DFT results

tantalum niobium carbide (TaNbC) (space group P3m1), neutral carbon vacancy (V(C)), 27-atom cell, from the pure elements by DFT (PBEsol) -> formation enthalpy 3.0 eV
CHfN3Zr3 (space group Amm2), neutral carbon vacancy (V(C)), 32-atom cell, from the pure elements by r2SCAN meta-GGA -> formation enthalpy 2.2 eV